Formula, Space group, Case, Method, Remark, Result
Ge (germanium), -, "point defect Mg(Ge), at the measured lattice, charge -2, Td symmetry, atom: the defect's Mg, with 4 Ge as neighbours", r2SCAN, the cell may be too small, "ω_E (stiffest axis, all other atoms clamped) 322 cm-1; single-atom vibrational frequency along the axis of intermediate stiffness with all other atoms frozen 322 cm-1; single-atom vibrational frequency in the softest direction with all other atoms frozen 321 cm-1"
MgO (magnesium monoxide), -, "(B(Mg) + V(O)) complex, charge 0, Cs symmetry, atom: the defect's B, with 2 O and 3 Mg as neighbours", r2SCAN, -, "ω_E (stiffest axis, all other atoms clamped) 630 cm-1; single-atom vibrational frequency along the axis of intermediate stiffness with all other atoms frozen 595 cm-1; single-atom vibrational frequency in the softest direction with all other atoms frozen 460 cm-1"
alpha-Al2O3, R-3c, "N on O's site next to interstitial Cu, charge +1, C1 symmetry, atom: the defect's N, with 4 Al and 1 Cu as neighbours", PBEsol at r²SCAN's lattice, -, "Einstein frequency along the stiffest axis (all other atoms fixed, 80-site supercell, single k-point) 736 cm-1"
h-BN, P63/mmc, "C on B's site next to O on N's site, at the measured lattice, charge 0, Cs symmetry, atom: the defect's C, with 2 N as neighbours", HSE06, -, "ω_E (stiffest axis, all other atoms clamped) 926 cm-1"
bixbyite In2O3, Ia-3, "Hf on In's site next to N on O's site, charge 0, C1 symmetry, atom: the defect's N, with 1 Hf and 3 In as neighbours", r2SCAN, -, "ω_E (stiffest axis, all other atoms clamped) 668 cm-1; single-atom vibrational frequency along the axis of intermediate stiffness with all other atoms frozen 525 cm-1; single-atom vibrational frequency in the softest direction with all other atoms frozen 473 cm-1"
4H-carborundum, -, "complex of a C antisite on the Si site and a vanadium-on-Si substitution, 4H polytype, charge +1, Cs symmetry, atom: the defect's C, with 4 C as neighbours", r2SCAN, "the defect has a further local mode, which wasn't calculated", "ω_E (stiffest axis, all other atoms clamped) 693 cm-1; single-atom vibrational frequency along the axis of intermediate stiffness with all other atoms frozen 684 cm-1; single-atom vibrational frequency in the softest direction with all other atoms frozen 677 cm-1"
monoclinic hafnium(IV) oxide, -, "(Nb(Hf) + Si(Hf)) complex, charge -1, C1 symmetry, atom: the defect's Si, with 5 O as neighbours", PBEsol at r²SCAN's lattice, -, "ω_E (stiffest axis, all other atoms clamped) 508 cm-1"
GaN (gallium mononitride), -, "(B(Ga) + F(i)) complex, charge -1, C3v symmetry, atom: the defect's F, with 1 B, 4 N and 3 Ga as neighbours", r2SCAN, -, "ω_E (stiffest axis, all other atoms clamped) 808 cm-1; single-atom vibrational frequency along the axis of intermediate stiffness with all other atoms frozen 255 cm-1; single-atom vibrational frequency in the softest direction with all other atoms frozen 252 cm-1"
wurtzite AlN, P63mc, "B on Al's site next to S on N's site, charge +1, Cs symmetry, atom: the defect's B, with 3 N and 1 S as neighbours", PBEsol at r²SCAN's lattice, -, "ω_E (stiffest axis, all other atoms clamped) 699 cm-1"
GaAs (gallium monoarsenide), -, "(Ga(As) + O(As)) complex, charge +1, C1 symmetry, atom: the defect's O, with 3 Ga as neighbours", r2SCAN, the ground state's spin is unsure; a nearby empty level may soften the modes too much; the cell may be too small, "ω_E (stiffest axis, all other atoms clamped) 427 cm-1; single-atom vibrational frequency along the axis of intermediate stiffness with all other atoms frozen 393 cm-1; single-atom vibrational frequency in the softest direction with all other atoms frozen 247 cm-1"
α-tin(II) oxide, P4/nmm, "(Na(Sn) + H(i)) complex, charge 0, C1 symmetry, atom: the defect's Na, with 4 O and 1 H as neighbours", r2SCAN, -, "ω_E (stiffest axis, all other atoms clamped) 275 cm-1; single-atom vibrational frequency along the axis of intermediate stiffness with all other atoms frozen 196 cm-1; single-atom vibrational frequency in the softest direction with all other atoms frozen 164 cm-1"
rhombohedral lanthanum aluminium oxide, R-3c, "(N(O) + Si(Al)) complex, charge +1, C1 symmetry, atom: the defect's N, with 1 Si, 1 Al and 3 La as neighbours", HSE06 at r²SCAN's lattice, -, "ω_E (stiffest axis, all other atoms clamped) 641 cm-1"
bixbyite yttrium sesquioxide, -, "(Hf(Y) + N(O)) complex, charge 0, C1 symmetry, atom: the defect's N, with 1 Hf, 3 Y and 2 O as neighbours", r2SCAN, -, "ω_E (stiffest axis, all other atoms clamped) 651 cm-1; single-atom vibrational frequency along the axis of intermediate stiffness with all other atoms frozen 487 cm-1; single-atom vibrational frequency in the softest direction with all other atoms frozen 442 cm-1"
β-gallium sesquioxide, C2/m, "(N(O) + Zn(Ga)) complex, charge +2, at a 4-fold site of Ga and a 3-fold site of O, C1 symmetry, atom: the defect's N, with 1 O and 1 Zn as neighbours", r2SCAN, -, "ω_E (stiffest axis, all other atoms clamped) 984 cm-1; single-atom vibrational frequency along the axis of intermediate stiffness with all other atoms frozen 383 cm-1; single-atom vibrational frequency in the softest direction with all other atoms frozen 252 cm-1"
monoclinic ZrO2, P21/c, "Ge on Zr's site next to Si on Zr's site, charge -2, C1 symmetry, atom: the defect's Si, with 4 O as neighbours", r2SCAN, the structure may be metastable in r2SCAN, "ω_E (stiffest axis, all other atoms clamped) 684 cm-1; single-atom vibrational frequency along the axis of intermediate stiffness with all other atoms frozen 636 cm-1; single-atom vibrational frequency in the softest direction with all other atoms frozen 544 cm-1"
anatase titanium(IV) oxide, I4_1/amd, "(Al(Ti) + N(O)) complex, charge +4, C1 symmetry, atom: the defect's Al, with 5 O as neighbours", r2SCAN, the structure may be metastable in r2SCAN, "ω_E (stiffest axis, all other atoms clamped) 570 cm-1; single-atom vibrational frequency along the axis of intermediate stiffness with all other atoms frozen 473 cm-1; single-atom vibrational frequency in the softest direction with all other atoms frozen 434 cm-1"
zinc blende Si0.5Ge0.5, -, "(F(i) + O(i)) complex, an ordered alloy, charge +1, Cs symmetry, atom: the defect's O, with 1 Si and 1 Ge as neighbours", r2SCAN, -, "ω_E (stiffest axis, all other atoms clamped) 844 cm-1; single-atom vibrational frequency along the axis of intermediate stiffness with all other atoms frozen 437 cm-1; single-atom vibrational frequency in the softest direction with all other atoms frozen 196 cm-1"
cubic diamond (carbon), -, "(N(C) + O(C)) complex, charge -1, Cs symmetry, atom: the defect's N, with 3 C as neighbours", r2SCAN, -, "ω_E (stiffest axis, all other atoms clamped) 1024 cm-1; single-atom vibrational frequency along the axis of intermediate stiffness with all other atoms frozen 982 cm-1; single-atom vibrational frequency in the softest direction with all other atoms frozen 746 cm-1"
CdTe (cadmium(II) telluride), -, "(P(Te) + H(i)) complex, charge 0, C3v symmetry, atom: the defect's H, with 1 P as neighbours", r2SCAN, the structure may be metastable in r2SCAN, "ω_E (stiffest axis, all other atoms clamped) 2252 cm-1; single-atom vibrational frequency along the axis of intermediate stiffness with all other atoms frozen 485 cm-1; single-atom vibrational frequency in the softest direction with all other atoms frozen 485 cm-1"
ZnO (zinc monoxide), -, "point defect Na(Zn), charge -1, C3v symmetry, atom: the defect's Na, with 4 O as neighbours", RPBE at r²SCAN's lattice, -, "ω_E (stiffest axis, all other atoms clamped) 302 cm-1"
HfSiO4 (hafnium(IV) silicate), I4_1/amd, "(P(Si) + V(Hf)) complex, charge -3, C2v symmetry, atom: the defect's P, with 4 O as neighbours", r2SCAN, -, "ω_E (stiffest axis, all other atoms clamped) 837 cm-1; single-atom vibrational frequency along the axis of intermediate stiffness with all other atoms frozen 754 cm-1; single-atom vibrational frequency in the softest direction with all other atoms frozen 639 cm-1"